Calculations on CdZn$_4$Se$_4$Te (R3m, no. 160) with Stillinger-Weber (force field) yield a bulk modulus K of 68 GPa. Calculations on ScSn$_2$TaO$_6$ (Amm2, no. 38) with PBEsol yield a bulk modulus K of 111 GPa.